DFT results

Q: What does vdW-DF3-opt2 give for TaZnRhAl (F-43m, #216)?
A: The ΔH<sub>f</sub> is -0.3 eV/atom.

Task: estimate the HSE result for In<sub>4</sub>N<sub>2</sub>PAs (Cm, #8).
Answer: ΔH<sub>f</sub> 0.1 eV/atom

Task: estimate the r²SCAN result for BeCu<sub>2</sub>SnSe<sub>3</sub>S (P1, #1).
Answer: ΔH<sub>f</sub> -0.5 eV/atom

Task: estimate the r²SCAN result for TiPtAu (P4/nmm, #129).
Answer: ΔH<sub>f</sub> -0.8 eV/atom